DFT results

BeSiN2 in Pmc21 was studied in r2SCAN, where its lattice thermal conductivity along a at 300 K by the Boltzmann equation in r2SCAN equals 274.28 W/(m K), its lattice thermal conductivity along b at 300 K by the Boltzmann equation in r2SCAN equals 142.18 W/(m K), its lattice thermal conductivity along c at 300 K by the Boltzmann equation in r2SCAN equals 170.25 W/(m K), its free path beyond which half of the heat is carried at 300 K by the Boltzmann equation in r2SCAN equals 171.7 nm, its mean lattice thermal conductivity with one isotope of each element at 300 K by the Boltzmann equation in r2SCAN equals 206.78 W/(m K) and its share of the heat-carrying phonons' scattering that is by four-phonon collisions at 300 K by the Boltzmann equation in r2SCAN equals 2.2 %.
tetragonal LiCdIn₂ in No. 123 was studied in r2SCAN, where its bulk modulus equals 44 GPa.
W6O15N in Cm was studied in r2SCAN, where its contrast of the reflectance between polarisations at 555 nm equals 47 points.
orthorhombic CaBiO₂Cl in No. 62 was studied in HSE06+D3, where its calculated band gap equals 4.56 eV.
rhombohedral CsSr₂Bi in No. 166 was studied in r2SCAN+rVV10, where its largest atomic moment equals 0.15 μB, its magnetisation equals 0.05 T and its size of the spin polarisation at Fermi level equals 41 %.
orthorhombic Ba₃SiTe₄Br₂ in No. 36 was studied in HSE06, where its calculated least direct gap equals 2.51 eV and its calculated band gap with spin-orbit coupling equals 2.29 eV.
Within phonons alone in PBEsol, at 300 K, tetragonal Li₂CaO in No. 129 is found to have a mean free path of electrons at 300 K of 8.9 nm.
Within PBEsol, In3O2 in P-3m1 is found to have an energy of formation of -1.04 eV per atom.
orthorhombic Rb₂O₂ in No. 71 was studied in r2SCAN, where its energy of formation equals -1.13 eV per atom. In experiments on it, the formation enthalpy is -472 kJ/mol, or -1.223 eV/atom (298 K).
Within r2SCAN+rVV10, rhombohedral ordered In₀.₅Al₀.₅Sb in No. 160 is found to have a volume of 31.8 Å³ per atom.
Within r2SCAN+rVV10, In2AsP in P3m1 (temperature: 300) is found to have a lattice thermal conductivity in its best direction at 300 K by the Boltzmann equation in r2SCAN of 33.44 W/(m K), a mean lattice thermal conductivity with one isotope of each element at 300 K by the Boltzmann equation in r2SCAN of 33.50 W/(m K), a share of the heat-carrying phonons' scattering that is by four-phonon collisions at 300 K by the Boltzmann equation in r2SCAN of 32.0 %, a free path beyond which half of the heat is carried at 300 K by the Boltzmann equation in r2SCAN of 795.7 nm, a lattice thermal conductivity along a at 300 K by the Boltzmann equation in r2SCAN of 33.44 W/(m K) and a lattice thermal conductivity along b at 300 K by the Boltzmann equation in r2SCAN of 33.44 W/(m K).
Within Boltzmann equation in r2SCAN, monoclinic ThRu₂Os₂As₁₀P₂ in No. 12 (temperature: 300) is found to have a mean lattice thermal conductivity at 300 K by the Boltzmann equation in r2SCAN of 5.49 W/(m K), a lattice thermal conductivity in its worst direction at 300 K by the Boltzmann equation in r2SCAN of 5.03 W/(m K), a ratio of the best direction's lattice thermal conductivity to the worst's at 300 K by the Boltzmann equation in r2SCAN of 1.17, a mean width of the phonons, as a share of their frequency, at 300 K by the Boltzmann equation in r2SCAN of 0.65 % and a share of the lattice thermal conductivity that is tunnelling between modes at 300 K by the Boltzmann equation in r2SCAN of 2.78 %.
Within revTPSS, tetragonal Ag₂BeSiSe₄ in No. 82 is found to have a volume of 22.2 Å³ per atom.
monoclinic K₂Ca₆Si₄O₁₅ in No. 13 was studied in HSE06, where its calculated band gap equals 6.66 eV.
WO3 in P6cc was studied in HSE06, where its calculated band gap equals 3.12 eV. In experiments on WO3 (P21/c), the band gap is 2.76 eV.
Within r2SCAN, orthorhombic Ti₅Fe₁₆Al₄Si₃ in No. 71 is found to have an energy of formation of -0.28 eV per atom.
Within r2SCAN0, LuY(BO3)2 in P-1 (remark: without LO-TO splitting) is found to have a top optical phonon of 1451 cm⁻¹.
Within Boltzmann equation in r2SCAN, monoclinic Cs₃Bi₂V₃O₁₂ in No. 9 (temperature: 300) is found to have a mean lattice thermal conductivity in r2SCAN at 300 K of 0.66 W/(m K), a lattice thermal conductivity in its worst direction at 300 K by the Boltzmann equation in r2SCAN of 0.54 W/(m K), a ratio of the best direction's lattice thermal conductivity to the worst's at 300 K by the Boltzmann equation in r2SCAN of 1.53, a mean width of the phonons, as a share of their frequency, at 300 K by the Boltzmann equation in r2SCAN of 5.01 % and a share of the lattice thermal conductivity that is tunnelling between modes at 300 K by the Boltzmann equation in r2SCAN of 50.53 %.
orthorhombic Al₂SiO₅ in No. 36 was studied in r2SCAN (remark: without LO-TO splitting), where its top optical phonon equals 1170 cm⁻¹.
hexagonal Li₂Ca₃N₆ in No. 193 was studied in r2SCAN, where its volume equals 12.3 Å³ per atom.
tetragonal Ir₄BeSi₂ in No. 123 was studied in r2SCAN, where its volume equals 13.0 Å³ per atom.
tetragonal Tl₉BiTe₆ in No. 87 was studied in r2SCAN+rVV10, where its volume equals 32.4 Å³ per atom.
ZnGa3ON3 in R3m was studied in r2SCAN, where its calculated band gap equals 1.60 eV.
rhombohedral K₂LiCoH₆ in No. 166 was studied in r2SCAN+rVV10, where its bulk modulus equals 31 GPa.